Formula; Symmetry; System; Functional; Remark; Result
Te-substituted 4H-SiC (P63mc, 6.25% of C atoms replaced, dopant density 3.0×10²¹ cm⁻³); -; periodic array of neutral dopants, site beside 4 Si (hexagonal), at the undoped r2SCAN lattice, site symmetry 3m, no spin-orbit coupling; HSE06 on r2SCAN geometries; "not checked against measurements; another form is close in energy, and other methods may prefer it; the valence band edge is ill-defined"; "calculated mean energy of the lowest impurity band in the gap (above the valence band edge) 0.42 eV; calculated bottom of the lowest impurity band in the gap (above the valence band edge) -0.70 eV; calculated top of the lowest impurity band in the gap (above the valence band edge) 1.16 eV; filling of the lowest impurity band in the gap 100 %; share on Te of the lowest impurity band in the gap 41 %; share on Te's neighbors of the lowest impurity band in the gap 14 %"
V_O near the a-HfO2/a-InGa3Zn2O8 interface; -; 4.0 Å into the amorphous InGa3Zn2O8 from interface 2, at a site bonded to 1 Ga + 3 In, Fermi level at the VBM of amorphous InGa3Zn2O8, against O2 molecules; HISS; "one site in one model; the defect moves or rebonds away from this site; not converged with the cell's size; not checked against measurements"; formation energy (charge +1) -0.33 eV
amorphous SiO2 with 4.1 OH per nm²; -; band of the antisymmetric Hf-Cl stretch of Cl bonded to Hf (one mode per cell) at the reacting site before the step O-H* + O-HfCl3* → (O)2HfCl2* + HCl (earlier: HfCl4 binds at O-H and loses Cl as HCl), 1.5 nm² cell; PBEsol; "not checked against measurements; one small patch, and a learned potential made the glass; less sure, as it couples to atoms that were held"; infrared intensity (per cell, field normal to the surface) 2.6 km/mol
gaseous Si(OMe)3; -; name: trimethoxosilicon; binary-encounter-Bethe (BEB) theory on Hartree-Fock orbitals with an ωB97M-V threshold; not checked against measurements; "electron-impact ionization rate coefficient (Maxwellian electrons, kT = 2 eV) 4.1e-16 m³/s; electron-impact ionization rate coefficient (Maxwellian electrons, kT = 3 eV) 2.7e-15 m³/s; electron-impact ionization rate coefficient (Maxwellian electrons, kT = 5 eV) 1.7e-14 m³/s; electron-impact ionization rate coefficient (Maxwellian electrons, kT = 10 eV) 9.1e-14 m³/s"
transition state of the gas-phase abstraction Nb((CH3)3CN)(N(CH3)2)3 + H → Nb(CH3C(CH2)(CH3)N)(N(CH3)2)3 + H2; -; doublet path; ωB97X-D3(BJ); -; "C-H distance (breaking bond) 1.40 Å; C-H Mayer bond order (breaking bond) 0.43; H-H distance (forming bond) 0.92 Å; H-H Mayer bond order (forming bond) 0.56"
β-silicon nitride; #176; Pd_Si center, in the growth that favours it most, with chemical potentials relative to the elements of -0.28 eV for Pd and -1.6 eV for Si; r2SCAN with HSE06 band edges; "an unsure finite-size correction; not checked against measurements"; "formation energy with Fermi level at valence band top (charge -3) 16.51 eV; formation energy with Fermi level at valence band top (charge -4) 21.08 eV"
unsupported 6-cation-layer HfO2 (100) slab cleaved from the centrosymmetric orthorhombic Pbcn phase; -; indexed on a 4.9 × 5.7 × 5.2 Å cell, with 1 HF taken up on each face per 30 Å² cell; r2SCAN+rVV10; "the same calculation in HSE06 missed its lab check; sensitive to the arrangement of H; the k-mesh can miss a band edge"; ionisation energy (from the bulk band edge, mean of both faces) 8.38 eV
aqueous [RuF5(OH)]³⁻; -; octahedral, doublet; ωB97M-V/SMD//B3LYP-D4 with 12 explicit outer waters; -; total intrinsic atomic orbital charge on the outer waters -0.78 e